First-principles data

When AlIn4AsSb4 (R3m) ((0001) plane strained biaxially by -0.5%) is calculated with PBEsol, the cell volume per atom is 32.0 Å^3/atom.

When Sn4AuNi (P4/mmm) is calculated with PBEsol, the formation enthalpy is -0.18 eV per atom.

We ran HSE06 on SnTiCa2PN3 (Pm) (+2.4% equibiaxial strain in (001), other strain components zero) and found that its computed smallest direct gap is 0.799 eV, its elastic strain energy is 12.72 meV per atom and its direction-averaged in-plane stress σ_ip (positive for tension) is 5.576 GPa.

When C10O10Re2 (C2/c) is calculated with HSE06, the computed VBM–CBM gap is 3.79 eV.

When In2Pd (Fm-3m) is calculated with LDA+SOC, the near-Fermi-level density of states (DOS, window half-width ≈ 0.2 eV) is 0.386 states/eV per atom.

We ran PBEsol on HgCdAgBSe4 (I-4) (+3% uniaxial strain parallel to [100]) and found that its elastic strain energy is 2.350 meV per atom and its stress along the uniaxial loading direction (positive for tension) is 1.116 GPa.

When Pb4Se3Te (Cm) is calculated with vdW-DF3-opt1 (remark: doubtful: the gap is so narrow that the bands may be crossed or inverted), the computed VBM–CBM gap is 0.12 eV.

We ran SevenNet-0 (machine-learned potential) on CuTl5O2Te (P4/mmm) and found that its formation enthalpy is -0.41 eV per atom.

We ran vdW-DF3-opt1 on Al4CoRu2 (R-3m) and found that its near-Fermi-level density of states (DOS, window half-width ≈ 0.2 eV) is 0.501 states/eV per atom.

When K2PdSe2 (Immm) is calculated with r²SCAN0, the computed VBM–CBM gap is 2.46 eV.

When Sc2InGaN4 (Imm2) is calculated with HSE06, the relative energy E_rel (reference: Amm2 ordering) is -11.73 meV per atom.

When V3WO8 (P2/m) (applied [010]–[001] shear of +2.4%) is calculated with PBEsol, the near-Fermi-level density of states (DOS, window half-width ≈ 0.4 eV) is 0.483 states/eV per atom, the spin polarization P close to the Fermi level is 62.93 %, the max. atomic spin moment m_s is 1.335 Bohr magnetons, the elastic strain energy is 2.279 meV per atom and the tangential stress is 3.010 GPa.

When Mo2N (I41/amd) (+3.6% shear strain between [110] and [001]) is calculated with HSE06, the computed VBM–CBM gap is 0.00 eV. Experiment gives unstrained Mo2N (phase not stated) a band gap of 0 eV (a metal, no gap).

We ran PBEsol on Pd3Co5 (R3m) (at 2.5 GPa) and found that its cell volume per atom is 12.1 Å^3/atom.

When C15H10Se2 (P-1) is calculated with rVV10, the formation enthalpy is 0.01 eV per atom.

When SnSiAs2 (I-42d) is calculated with optB88-vdW (remark: doubtful: it includes the strain energy of another functional's geometry), the formation enthalpy is 0.11 eV per atom.

When SnZrLi8O8 (Amm2) is calculated with GW (G0W0@r²SCAN), the computed VBM–CBM gap is 5.83 eV.

When V5ZnC2 (Immm) is calculated with PET-OMat-S (machine-learned potential), the lowest zone-center optical phonon frequency (negative if imaginary) is 136.2 1/cm.

We ran HSE06 on PbCs2F2I4 (I4/mmm) and found that its average electron effective mass is 0.49 mₑ.

When Zr3Ni4Ge4 (Immm) (+1.5% shear strain between [100] and [010]) is calculated with PBEsol, the near-Fermi-level density of states (DOS, window half-width ≈ 0.4 eV) is 0.439 states/eV per atom, the elastic strain energy is 1.226 meV per atom and the tangential stress is 1.770 GPa.

We ran evGW0@r²SCAN on BClBrI (P21/m) (+0.5% biaxial strain in the (010) plane) and found that its computed smallest direct gap is 6.902 eV.

We ran HSE06 on AuCu7 (Fm-3m) and found that its computed VBM–CBM gap is 0.00 eV.

When Ag3AsSSe3 (Cm) is calculated with r2SCAN (remark: doubtful: the gap is so narrow that the bands may be inverted), the orientationally averaged effective hole mass (harmonic average) is 0.487 mₑ.

When CoVGe (P63mc) is calculated with PBEsol, the lowest zone-center optical phonon frequency (negative if imaginary) is 128.9 1/cm.

When Au2CuSn (Fm-3m) is calculated with LDA, the near-Fermi-level density of states (DOS, window half-width ≈ 0.2 eV) is 0.263 states/eV per atom and the mean magnitude of the group velocity on the Fermi surface is 9.503 10⁵ m/s.

We ran vdW-DF on Ag3Ge (Pmmn) and found that its near-Fermi-level density of states (DOS, window half-width ≈ 0.4 eV) is 0.268 states/eV per atom.

When ZnBa2O3 (Immm) (+1% uniaxial strain parallel to [100]) is calculated with HSE06, the computed VBM–CBM gap is 2.15 eV.

We ran PBEsol on SnNiCo2 (P4/mmm) and found that its near-Fermi-level density of states (DOS, window half-width ≈ 0.2 eV) is 1.318 states/eV per atom, its mean magnitude of the group velocity on the Fermi surface is 1.516 10⁵ m/s, its spin polarization P close to the Fermi level is -77.29 %, its Hill shear modulus is 84.15 GPa, its Hill Young's modulus E_H is 220.8 GPa and its c11 is 275.9 GPa.

We ran r2SCAN on Al2NiV2B2 (Cmmm) ((001) plane strained biaxially by -3%) and found that its a-axis length is 2.869 angstrom, its b-axis length is 16.16 angstrom, its c is 3.088 angstrom, its ρ is 5.479 g/cm^3, its average nearest-neighbor distance is 2.120 angstrom and its shortest V–neighbor distance in the first coordination shell is 2.212 angstrom.

We ran HSE06 on Cd2Ag3CuGe2S2Te6 (P1) and found that its a-axis length is 7.500 angstrom, its b-axis length is 7.542 angstrom, its c is 8.628 angstrom, its ρ is 5.697 g/cm^3, its average nearest-neighbor distance is 2.495 angstrom and its shortest Cd–neighbor distance in the first coordination shell is 2.638 angstrom.

When Ru2Hf2SiGe3 (Amm2) is calculated with LDA, the near-Fermi-level density of states (DOS, window half-width ≈ 0.2 eV) is 0.293 states/eV per atom.

When GaCdAsSe (R3m) is calculated with rSCAN (remark: doubtful: it includes the strain energy of another functional's geometry), the formation enthalpy is -0.56 eV per atom.